DFT results

* NiZnAl4 [I422], (100) surface, 15.1 Å film: r2SCAN meta-GGA surface energy per unit area 1.20 J/m^2
* IrTe2 [C2/m], (001) surface, 8.8 Å film: PET-MAD-S 1.6 (machine-learned potential) surface energy per unit area 0.82 J/m^2
* (101)-oriented AlTh2 surface [I4/mcm, #140], film thickness 4.5 Å: r²SCAN+SOC (remark: doubtful: it includes the strain energy of another functional's geometry) surface energy per unit area 1.33 J/m^2
* (11-20)-oriented ordered Mg0.5Cd0.5Te surface [R3m, #160], film thickness 13.9 Å: PET-OMAD-S (machine-learned potential) surface energy per unit area 0.30 J/m^2
* (10-10)-oriented SiAl2 surface [P-3m1, #164], film thickness 22.2 Å: DFT (PBE) surface energy per unit area 0.82 J/m^2
* (100)-oriented Al5Ni surface [Cmmm, #65], film thickness 7.8 Å: SevenNet-0 (machine-learned potential) surface energy per unit area 0.42 J/m^2
* HfO2 (hafnia) [P4_2/nmc, #137], (100) slab, film thickness 3.6 Å: SevenNet-l3i5 (machine-learned potential) surface energy per unit area 0.86 J/m^2
* (100)-oriented ordered Cs0.5Rb0.5O surface [Imm2, #44], film thickness 6.3 Å: SevenNet-0 (machine-learned potential) surface energy per unit area 0.32 J/m^2
* Ag3CuSn2 [Immm], (010) surface, 4.2 Å film: DFT (PBEsol) surface energy per unit area 0.84 J/m^2
* (100)-oriented ordered PdGe0.5Si0.5 surface [Pmn2_1, #31], film thickness 3.4 Å: DFT (PBEsol) surface energy per unit area 1.33 J/m^2
* (11-20)-oriented AgAu surface [P-6m2, #187], film thickness 10.2 Å: DFT (PBEsol) (remark: doubtful: it includes the strain energy of another functional's geometry) surface energy per unit area 1.48 J/m^2
* (100)-oriented BiAu3 surface [Pmmn, #59], film thickness 11.6 Å: DFT-LDA (remark: doubtful: it includes the strain energy of another functional's geometry) surface energy per unit area 1.02 J/m^2
* (10-10)-oriented ZrHf5N6 surface [P-62m, #189], film thickness 14.2 Å: DFT (PBE) surface energy per unit area 2.52 J/m^2
* (11-20)-oriented Ni4Co2Fe surface [R-3m, #166], film thickness 3.7 Å: DFT (PBEsol) surface energy per unit area 2.74 J/m^2
* Ru2Co3Si5 [P4/mmm], (110) surface, 6.1 Å film: r2SCAN meta-GGA (remark: doubtful: it includes the strain energy of another functional's geometry) surface energy per unit area 1.16 J/m^2
* (010)-oriented InCuSSe surface [Cc, #9], film thickness 12.1 Å: revPBE+D3(BJ) (remark: doubtful: it includes the strain energy of another functional's geometry) surface energy per unit area 0.74 J/m^2
* Ga4AlP5 [I-4], (100) surface, 17.4 Å film: PET-OMAD-S (machine-learned potential) surface energy per unit area 1.25 J/m^2
* CuP2 [P21/c], (001) surface, 13.7 Å film: DFT-LDA (remark: doubtful: it includes the strain energy of another functional's geometry) surface energy per unit area 1.47 J/m^2
* (101)-oriented Tl2Au surface [I4/mcm, #140], film thickness 6.8 Å: SevenNet-0 (machine-learned potential) surface energy per unit area 0.21 J/m^2
* (0001)-oriented SnNi3 surface [P6_3/mmc, #194], film thickness 10.5 Å: DFT (PBEsol) surface energy per unit area 1.67 J/m^2
* SnSiO4 [Cmmm], (010) surface, 12.9 Å film: DFT (PBEsol) surface energy per unit area 1.23 J/m^2
* (11-20)-oriented Al2GaIn2P5 surface [R3m, #160], film thickness 6.0 Å: DFT (PBEsol) surface energy per unit area 0.85 J/m^2
* (110)-oriented ordered Sn0.5Ge0.5O2 surface [I4_1md, #109], film thickness 9.4 Å: PBE+D3 (remark: doubtful: it includes the strain energy of another functional's geometry) surface energy per unit area 1.09 J/m^2
* (100)-oriented MoTiN surface [I-4m2, #119], film thickness 8.5 Å: MACE-MPA-0 (machine-learned potential) surface energy per unit area 1.96 J/m^2